| formula | space group | theory | remark | result |
|---|---|---|---|---|
| Mg4PdCu3 | P4/mmm | DFT (r2SCAN) | - | mean atomic volume 15 Å^3/atom |
| ScZnInGa | Pmmm | DFT (r2SCAN) | - | bulk modulus B0 81 GPa |
| Ba3LaFe2O9 | P-3m1 | r2SCAN+U | - | mean atomic volume 14 Å^3/atom |
| YAu2Al3 | C2/m | DFT (r2SCAN) | metallic, and in good metals electrons carry most of the heat | B/G 2.34; P-wave velocity VP 4.62 km s⁻¹; speed of sound (transverse waves) 2.41 km s⁻¹; mean acoustic wave velocity 2.69 km s⁻¹; Debye temp. 301 K; theoretical minimum κL 0.74 W m-1 K-1 |
| Ag2GeS3 | P21/c | DFT (r2SCAN) | - | elastic stiffness constant C11 53.8 GPa; elastic stiffness constant C12 33.7 GPa; elastic stiffness constant C13 29.6 GPa; elastic stiffness constant C22 63.5 GPa; elastic stiffness constant C23 31.3 GPa; elastic stiffness constant C33 51.5 GPa |
| Hf4Pd15Al | P4/mmm | DFT (r2SCAN) | - | n(Hf 5d) per atom summed over filled states 2.7; occupied Hf 5d band center relative to the Fermi level -3.47 eV; n(Pd 4d) per atom summed over filled states 9.3; occupied Pd 4d band center relative to the Fermi level -3.36 eV; n(Al 3p) per atom summed over filled states 1.9; occupied Al 3p band center relative to the Fermi level -4.00 eV |
| Li5Cu(PO4)2 | Pm | r2SCAN with spin–orbit coupling | - | valence-band spin-splitting energy 4 meV; valence-band spin-splitting coefficient α 0.05 eV Å; SOC-induced conduction-band spin splitting 0.00 meV |
| RbCu4Cl7 | Pmn2_1 | r2SCAN+U+rVV10 | - | magnetization 0.085 T; spin polarization at the Fermi level -100 % |
| Zr2FeAg | P4/mmm | DFT (r2SCAN) | - | mean atomic volume 18 Å^3/atom |
| Y4GaSi3 | Pmm2 | DFT (r2SCAN) | - | bulk modulus B0 88 GPa |
| CsPbBr2Cl | Cmcm | r2SCAN+rVV10 shifted to the HSE06 gap | - | n(0) 1.96; optical permittivity ε_opt 3.83; 589 nm refractive index 2.03; Δn (long-wavelength limit) 0.061; refractive-index anisotropy at 589 nm 0.070; reciprocal dispersive power 19 |
| LaMgAgAu | F-43m | DFT (r2SCAN) | - | volume-specific absorption cross-section σ_abs/V of a small sphere in H₂O (400–700 nm) 30 μm²/μm³; volume-specific absorption cross-section σ_abs/V of a small sphere in H₂O (700–1350 nm) 5.4 μm²/μm³ |
| PuOBr2 | Immm | r2SCAN+rVV10 shifted to the HSE06 gap | - | n(0) 2.06; optical permittivity ε_opt 4.26; 589 nm refractive index 2.18; Δn (long-wavelength limit) 0.306; refractive-index anisotropy at 589 nm 0.450; direct absorption onset at α = 1 μm⁻¹ 2.80 eV |
| Cs4NaCr3Br12 | Im-3m | r2SCAN+U+rVV10 | - | plasma frequency ωp 1.18 eV; vF,rms 4.44 ×10⁵ m/s; interconnect figure of merit ρλ 164 ×10⁻¹⁶ Ω m²; spin polarisation of the current 100 % |
| Sn2SbTe4 | Cmmm | r2SCAN+rVV10 | - | unscreened Drude plasma frequency ħω_p 3.24 eV; smallest principal value of unscreened ħω_p 2.79 eV; lowest plasmon energy ħω_pl 6.29 eV; absorptance averaged over the solar spectrum in the opaque limit 43 %; visible light transmittance of a 10 nm film 12 %; hyperbolic window width 0.01 eV |
| RbNaB2Cl8 | R-3m | r2SCAN+rVV10 | - | mean atomic volume 24 Å^3/atom |
| YZr5O12 | P1 | DFT (r2SCAN) | - | B/G 2.37; P-wave velocity VP 7.30 km s⁻¹; speed of sound (transverse waves) 3.79 km s⁻¹; mean acoustic wave velocity 4.25 km s⁻¹; Debye temp. 556 K; theoretical minimum κL 1.6 W m-1 K-1 |
| La5Co2Cu5 | C2/m | DFT (r2SCAN) | - | mean atomic volume 22 Å^3/atom |
| BaAg2MgV2O8 | P-3 | r2SCAN shifted to the HSE06 gap | - | n(0) 2.07; optical permittivity ε_opt 4.27; 589 nm refractive index 2.12; Δn (long-wavelength limit) 0.049; refractive-index anisotropy at 589 nm 0.049; reciprocal dispersive power 25 |
| Y5CuAl4 | P4/mmm | DFT (r2SCAN) | - | ⟨q_Bader⟩(Y) 1.39 e; ⟨q_Bader⟩(Cu) -1.49 e; ⟨q_Bader⟩(Al) -1.36 e |
| CrB2O4 | C2/c | r2SCAN+U shifted to the HSE06 gap | - | principal index of refraction at λ = 589 nm with vibration direction 41° from c 1.77; refractive index n along [010] at λ = 589 nm 1.79; n (λ = 589 nm, E at 25° to a) 1.83 |
| Pt2Cu2P | Ccc2 | DFT (r2SCAN) | - | n(Pt 5d) per atom summed over filled states 9.0; occupied Pt 5d band center relative to the Fermi level -3.51 eV; n(Cu 3d) per atom summed over filled states 9.7; occupied Cu 3d band center relative to the Fermi level -2.95 eV; n(P 3p) per atom summed over filled states 3.8; occupied P 3p band center relative to the Fermi level -5.85 eV |
| Au7Zn5 | C2/m | DFT (r2SCAN) | - | nearest-neighbour Au–Zn distance 2.62 Å |
| Fr2NaMo3F12 | R-3m | r2SCAN+U | - | electron DOS effective mass 0.38 mₑ; Nc at 300 K 5.8e+18 per cm³; energy offset of the next same-spin conduction band 0.17 eV; separation between the spin-up and spin-down conduction band minima 0.08 eV; hole effective mass mh* 7.0 mₑ; mdh* 9.6 mₑ |